{"compound": "Si", "space_group": "No. 206", "method": "modified Tersoff (force field)", "energy difference ΔE with respect to the C2/m phase [meV per atom]": 89.17}